formula; space group; system; theory; remark; result
3C-SiC; F-43m; Cd on Si's site, charge -2, no free-carrier scattering, 1e20 defects/cm³; PBEsol (partly with r2SCAN force constants) + T-matrix and Boltzmann transport; "the same calculation in r2SCAN missed its lab check on dopants that give free carriers; the defect's scattering is probably a little low; from a small supercell, whose images affect the defect strongly"; "mean defect-induced phonon scattering rate at 2 THz 1.4 ns⁻¹; mean defect-induced phonon scattering rate at 3 THz 27 ns⁻¹; mean defect-induced phonon scattering rate at 4 THz 690 ns⁻¹; mean defect-induced phonon scattering rate at 6 THz 59 ns⁻¹; mean defect-induced phonon scattering rate at 8 THz 82 ns⁻¹; mean defect-induced phonon scattering rate at 12 THz 99 ns⁻¹"
β-gallia; C2/m, monoclinic; V_O, threefold (two tetrahedral Ga neighbors) O site, charge +2, no free-carrier scattering, 1e20 defects/cm³; HSE06 (partly with r2SCAN force constants) + T-matrix and Boltzmann transport; "the same calculation in r2SCAN missed its lab check on dopants that give free carriers; the defect's scattering is probably a little low; the longest shear waves are probably too slow; a lower structure may have been missed; this charge state may not be the stable one"; mean defect-induced phonon scattering rate at 1 THz 0.69 ns⁻¹
IGZO (ZnInGaO4); R3m, rhombohedral; Ge incorporated on the Ga sublattice, ordered model, charge +1, no free-carrier scattering, 1e20 defects/cm³; PBEsol (partly with r2SCAN force constants) + T-matrix and Boltzmann transport; "the same calculation in r2SCAN missed its lab check on dopants that give free carriers; the defect's scattering is probably a little low; the real, disordered material conducts heat much less well"; "mean defect-induced phonon scattering rate at 0.5 THz 0.0025 ns⁻¹; mean defect-induced phonon scattering rate at 1 THz 0.035 ns⁻¹; mean defect-induced phonon scattering rate at 1.5 THz 0.15 ns⁻¹; mean defect-induced phonon scattering rate at 2 THz 0.56 ns⁻¹; mean defect-induced phonon scattering rate at 3 THz 8.0 ns⁻¹; mean defect-induced phonon scattering rate at 4 THz 8.8 ns⁻¹"